{"compound": "monoclinic Rb2GeSe3", "space_group": "C2/m", "method": "HSEsol", "theoretical Eg [eV]": 2.5}